single Ti atom on free-standing monolayer 1H-WSe<sub>2</sub> with a V_WSe6 vacancy complex (one W and its six Se neighbours missing), adsorbed state, 74-atom supercell of the sheet
functional: r2SCAN+rVV10
HOMO level, with the atom-side vacuum level as zero: -5.34 eV
lowest unoccupied eigenvalue aligned to the electrostatic vacuum potential on the atom's side: -5.13 eV

single K atom on free-standing monolayer 1H-WSe<sub>2</sub> with one Se of the top layer substituted by O, adsorption from the upper side, 81 sheet atoms per supercell
functional: r2SCAN+rVV10
remark: the spin state depends on the k-mesh
HOMO level, with the atom-side vacuum level as zero: -3.14 eV
lowest unoccupied eigenvalue aligned to the electrostatic vacuum potential on the atom's side: -3.07 eV

one Ag adatom on free-standing monolayer h-BN with a four-atom hole (one N and its three neighbours) whose 6 rim atoms each carry one H, adsorbed state, 74-atom supercell of the sheet
functional: HSE06+rVV10 on r2SCAN+rVV10 geometries
HOMO level, with the atom-side vacuum level as zero: -4.84 eV
lowest unoccupied eigenvalue aligned to the electrostatic vacuum potential on the atom's side: -3.30 eV

K single atom + V_S(top) + V_S(bottom), nearest pair, in free-standing 1T-SnS<sub>2</sub> monolayer, adsorbed state, 46-atom supercell of the sheet
functional: HSE06+rVV10 on r2SCAN+rVV10 geometries
HOMO level, with the atom-side vacuum level as zero: -5.02 eV
lowest unoccupied eigenvalue aligned to the electrostatic vacuum potential on the atom's side: -4.25 eV